DFT results

- AuSn4 (001) covered by CuS (0001): r2SCAN+rVV10 work of separation 0.920 J/m², shortest distance across 2.62 Å, contact potential 1.43 eV
- Cu (111) on a LaScO3 (100) (orthorhombic perovskite type) substrate: r2SCAN+rVV10 (remark: this method failed a lab check: a work of adhesion's change between two substrates) work of separation 1.19 J/m², work of adhesion (at most twice the metal's surface energy) 1.19 J/m², contact angle 111 degrees